r²SCAN predicts that Mn3Cu (Pm-3m) has a K0 of 89 GPa.

r²SCAN gives NaCa2Se (P4/nmm) a K0 of 22 GPa.

r²SCAN gives Mn2HfSe4 (Cmmm, orthorhombic) a K0 of 52 GPa.

r²SCAN+U gives Mg3Mn2O5 (I4/mmm, tetragonal) a K0 of 162 GPa.

r²SCAN+rVV10 gives HgInSbTe (R3m) a K0 of 36 GPa.

r²SCAN gives Ni2Pd4Cu3 (I4/mmm, tetragonal) a K0 of 181 GPa.

r²SCAN gives Y2Co2Pd (I4/mmm, tetragonal) a K0 of 94 GPa.

r²SCAN+rVV10 predicts that Ba2Bi2O7 (Imma, orthorhombic) has a K0 of 116 GPa.

r²SCAN gives Th2Mn2In (Cmmm, orthorhombic) a K0 of 63 GPa.

r²SCAN gives Cd3AsI3 (R3m) a K0 of 18 GPa.

r²SCAN predicts that NbB6 (R-3m, rhombohedral) has a K0 of 259 GPa.

In the lab, NiMn2O4 (Fd-3m) shows a bulk modulus of 206 GPa. r²SCAN+U predicts that NiMn2O4 (Cm, monoclinic) has a K0 of 174 GPa.